With vdW-DF-cx, we obtain for WMoTe4 [Cm] a volume of 25 Å3/atom.
Calculations on monoclinic thallium lanthanum molybdenum nitride TlLa11Mo12N36 [C2] with HSEsol yield a calculated band gap in the presence of spin-orbit coupling of 2.56 eV, a ρ of 6.01 g cm⁻³ and a decomposition energy (negative if stable) of 94 meV atom⁻¹.
With r2SCAN+D4, we obtain for monoclinic Zr-Bi compound ZrBi3 [P21/m] a ρ of 10.29 g cm⁻³ and a total density of states (TDOS) at EF of 0.30 per eV per atom.
With r2SCAN+rVV10, we obtain for monoclinic magnesium zinc indium sulfide Mg3ZnIn8S16 [P2/m] a formation energy per atom of -1.0 eV per atom.
Calculations on the (100) facet of orthorhombic Ni-Ru-Al compound Ni3Ru2Al6 [Immm] (nonmagnetic calculation) with r²SCAN yield a WF of 4.8 eV.
With r²SCAN, we obtain for orthorhombic Pd-Au compound PdAu2 [Immm] a modulus of rigidity of 35 GPa and a Young's modulus E of 99 GPa.
With r²SCAN, we obtain for the (101) surface of potarite (PdHg) [P4/mmm] a WF of 4.7 eV.
With r²SCAN, we obtain for orthorhombic Ti-Pd-Pt compound Ti2Pd2Pt [Cmcm] a modulus of rigidity of 45 GPa and a Young's modulus E of 124 GPa.
Calculations on hexagonal B4C7Re2W7 [P-6m2] with r²SCAN yield a volume of 10 Å3/atom.
Calculations on tetragonal Ni-Pt-Zn compound NiPt2Zn [P4/mmm] with r²SCAN yield a modulus of rigidity of 78 GPa and a Young's modulus E of 208 GPa.
Calculations on the (11-20) facet of rhombohedral lead iridium sulfide Pb3Ir2S3 [R-3] with r2SCAN+rVV10 (remark: may be polar) yield a γ_surf of 1.1 J m-2.
With r2SCAN+U, we obtain for MgMnO3 ilmenite a modulus of rigidity of 103 GPa and a Young's modulus E of 260 GPa.
Calculations on AgAu2Sc2InO6 [C2/m] with r²SCAN yield a ρ of 7.86 g cm⁻³ and a cohesive energy per atom of 5.13 eV per atom.
Calculations on the (10-10) facet of hexagonal sodium thallium fluoride NaTlF4 [P63mc] with G₀W₀@r2SCAN, with the vacuum from r2SCAN yield a G0W0 ionization potential of 11.12 eV and an EA (G0W0) of 5.47 eV.
With r²SCAN, we obtain for Ta4V2Ni16Ge7 [I4/mmm] a maximum atomic magnetic moment μ_max of 1.97 Bohr magnetons, a μ0M of 0.00 T, a magnitude of the spin polarisation P at the Fermi energy of 0.00 % and an E(lowest non-FM order) − E(FM) of -11.2 meV per magnetic atom.
Calculations on monoclinic BaO12RbSrTi4Y [P2/c] with HSE06 yield a formation energy per atom of -3.2 eV per atom.
Calculations on orthorhombic Ni-Au-Ga compound Ni4AuGa3 [Cmmm] with r²SCAN yield a compression modulus of 178 GPa.
With r2SCAN+rVV10, we obtain for Cs2C2O4 [Pbam] a ρ of 4.06 g cm⁻³ and a cohesive energy per atom of 5.26 eV per atom.
With r2SCAN+rVV10, we obtain for the (120) facet of tetragonal F20O4SiTe4 [I-4] a γ_surf of 0.1 J m-2.
Calculations on triclinic CuO24Sr7Ta4V4 [P1] with r2SCAN+U yield a volume of 12 Å3/atom.
Calculations on orthorhombic iron boride FeB2 [Pmmn] with r²SCAN yield a net spin moment of 0.0 Bohr magnetons per atom.
Calculations on tetragonal scandium tungsten nitride ScWN [P4/nmm] with r²SCAN yield a volume of 13 Å3/atom.
With r²SCAN, we obtain for rhombohedral magnesium aluminum boride Mg2AlB5 [R-3m] a ρ of 2.76 g cm⁻³, a decomposition energy (negative if stable) of 9 meV atom⁻¹, a cohesive energy per atom of 4.90 eV per atom and a total density of states (TDOS) at EF of 0.20 per eV per atom.
With r²SCAN, we obtain for rhombohedral titanium molybdenum carbide TiMoC2 [R-3m] a ρ of 6.85 g cm⁻³, a decomposition energy (negative if stable) of 109 meV atom⁻¹, a cohesive energy per atom of 6.91 eV per atom and a total density of states (TDOS) at EF of 0.31 per eV per atom.